Calculated properties

Si8 Ti2 V1 Zr1 (Amm2, No. 38) by DFT-PBEsol -> calculated band gap 0.00 eV